formula	case	functional	remark	result
freestanding (100)-oriented ZrO₂ thin film 6 cation layers thick, cut from the ferroelectric orthorhombic Pca2_1 phase	polar axis c, 1×2 cell, bare, 1 Al for Zr and 1 F for O per 51 Å² cell, dopants in the second cation layer	r2SCAN+rVV10	not checked against measurements; the k-mesh can miss a band edge	ionisation energy I for the face near the dopant sites 7.92 eV; ionization energy at the surface far from the dopants 7.58 eV; dopant-side electron affinity 3.91 eV; χ (surface far from the dopants) 3.57 eV; calculated bandgap energy (counting any surface states) 4.01 eV
slab model of the monoclinic Hf₀.₅Zr₀.₅O₂ (110) surface (P21/c, free-standing, 8 cation layers)	alternating Hf/Zr layers, coverage of 3 NH₃ per 38 Å² surface cell on each side	one-shot HSE06 on r2SCAN+rVV10 orbitals and geometries	this method missed its lab check; some molecules are loosely bound and turn easily; sensitive to the arrangement of H; the k-mesh can miss a band edge	bulk-based ionization potential (IP) of the surface with higher E_vac 6.27 eV; ionisation energy I from bulk E_v at the face with lower E_vac 6.22 eV